crystal; case; method; remark; result
bare tetragonal SrTiO3(001), SrO-ended; recoil ejection of O from the surface, kick along the outward normal to the O atom, which has 1 O-Ti and 4 O-Sr bonds to the surface and is outermost, 1.21 nm² cell at 0 K; r2SCAN molecular dynamics; "not checked against measurements; the fragment may still share charge with the slab where its flight was stopped"; outward kinetic energy of escaped oxygen (estimated, 10.05 eV recoil) 0.50 eV
O-modified Al(111) (10.9 O nm⁻² added to the bare surface); recoil ejection of O from the surface, oxygen at a depth of 0.02 Å from the slab's highest atom, attached through 3 O–Al bonds, recoiling perpendicularly outward, 0 K, 0.83 nm² cell; r2SCAN molecular dynamics; not checked against measurements; "outward kinetic energy of escaped oxygen (estimated, 10.81 eV recoil) 0.42 eV; outward kinetic energy of escaped oxygen (estimated, 11.23 eV recoil) 1.22 eV; outward kinetic energy of escaped oxygen (estimated, 12.13 eV recoil) 2.44 eV"